DFT results

KCoSbF6 [P3, #143] by r2SCAN+U -> nearest neighbours (Co–F) 1.99 Å, nearest neighbours (Sb–F) 2.07 Å, nearest neighbours (K–F) 2.59 Å